* MgRh2In in P4/mmm: DFT-r2SCAN lattice constant a 4.436 Å, cell length c 3.169 Å
* Ga4Al6P5Sb5 in P1, neutral P vacancy (site 1 of 5), 40-atom cell, from the pure elements: DFT (LDA) (remark: doubtful: it includes the strain energy of another functional's geometry) energy of formation 3.70 eV
* Cr3W3Os2S8 in P1: DFT-r2SCAN average DOS within approximately ±0.4 eV of the Fermi level 0.423 states/eV per atom, isotropic shear modulus μ (Hill approximation) 78.51 GPa, Young's modulus (Voigt–Reuss–Hill average) 199.8 GPa, enthalpy of mixing ΔH_mix from the P-1 end members W3OsS4 and Cr3OsS4 6.305 meV/atom, polycrystalline Poisson's ratio ν (Hill average) 0.273, polycrystalline longitudinal sound velocity 5.194 km/s
* LaRuFeP2 in I-4m2, zirconium substitutional on lanthanum, substitution level 1/5: PBEsol+DMFT largest paramagnetic-state d-shell local moment at long times 0.189 Bohr magnetons, max. d-shell μ_inst 1.692 Bohr magnetons